Calculated properties

Q: What does PBEsol give for Ga₂Sc₂AlN₅ (space group No. 166) (remark: without LO-TO splitting)?
A: The highest phonon wavenumber at q = 0 (without LO–TO splitting) is 699 cm⁻¹.

Q: What does PBEsol give for Ge₅SSe₃Te (space group No. 160) (remark: doubtful: it relaxed to a cell whose proportions differ from the given one's by over 8%; without LO-TO splitting)?
A: The highest phonon wavenumber at q = 0 (without LO–TO splitting) is 234 cm⁻¹.

Q: What does HSE06 give for CoNi2Ga3 (space group P4/mmm) (at 8 GPa) (remark: without LO-TO splitting)?
A: The highest phonon wavenumber at q = 0 (without LO–TO splitting) is 257 cm⁻¹.

Q: What does r2SCAN give for Zr₂HfSiC₄ (space group No. 156) (biaxially strained by -1.5% in the (112̄0) plane) (remark: without LO-TO splitting)?
A: The highest phonon wavenumber at q = 0 (without LO–TO splitting) is 785 cm⁻¹.

Task: estimate the PBEsol result for Ir₅Ta₃ (space group No. 38) (at p = 3 GPa) (remark: without LO-TO splitting).
Answer: highest phonon wavenumber at q = 0 (without LO–TO splitting) 218 cm⁻¹

Task: estimate the r2SCAN result for L21 Co₂TiGe (biaxially strained by +1% in the (110) plane) (remark: without LO-TO splitting).
Answer: highest phonon wavenumber at q = 0 (without LO–TO splitting) 265 cm⁻¹

Task: estimate the PET-OMAD-S+D3(BJ) (machine-learned potential) result for La₄Sb₂S₃ (space group No. 164) (remark: without LO-TO splitting).
Answer: highest phonon wavenumber at q = 0 (without LO–TO splitting) 266 cm⁻¹

Task: estimate the CHGNet 0.3.0 (machine-learned potential) result for NiCo₃AgNb (space group No. 160) ((0001) biaxial strain, ε_∥ = +1.5%, ε_⊥ = 0) (remark: without LO-TO splitting).
Answer: highest phonon wavenumber at q = 0 (without LO–TO splitting) 258 cm⁻¹

Q: What does SevenNet-0 (machine-learned potential) give for SnCdS₂ (space group No. 123) (remark: without LO-TO splitting)?
A: The highest phonon wavenumber at q = 0 (without LO–TO splitting) is 113 cm⁻¹.

Task: estimate the r2SCAN result for Cd₄HgSeTe₄ (space group No. 160) (remark: without LO-TO splitting).
Answer: highest phonon wavenumber at q = 0 (without LO–TO splitting) 181 cm⁻¹

Task: estimate the r2SCAN result for CdFr₂H₄ (space group No. 139) (remark: without LO-TO splitting).
Answer: highest phonon wavenumber at q = 0 (without LO–TO splitting) 1093 cm⁻¹

Q: What does HSE06 give for InZnGe₃ (space group No. 8) (remark: without LO-TO splitting)?
A: The highest phonon wavenumber at q = 0 (without LO–TO splitting) is 241 cm⁻¹.

Task: estimate the BEEF-vdW result for Hg3ZnS2Te2 (space group Pmm2) (+2.4% biaxial strain in the (001) plane) (remark: doubtful: the result may have an error that comes from the set-up or the analysis; without LO-TO splitting).
Answer: highest phonon wavenumber at q = 0 (without LO–TO splitting) 221 cm⁻¹

Task: estimate the r2SCAN result for GaSc₄As₅ (space group No. 44) (in the unit cell of In₄GaAs₅) (remark: without LO-TO splitting).
Answer: highest phonon wavenumber at q = 0 (without LO–TO splitting) 285 cm⁻¹

Task: estimate the HISS result for Ti5Ta (space group P-62m) (remark: without LO-TO splitting).
Answer: highest phonon wavenumber at q = 0 (without LO–TO splitting) 311 cm⁻¹

Q: What does PET-OMat-S (machine-learned potential) give for Co₄WTa (space group No. 65) (remark: doubtful: the cells may differ in a second way, such as a distortion that only some of them made, so their differences needn't come from the stated change; without LO-TO splitting)?
A: The highest phonon wavenumber at q = 0 (without LO–TO splitting) is 224 cm⁻¹.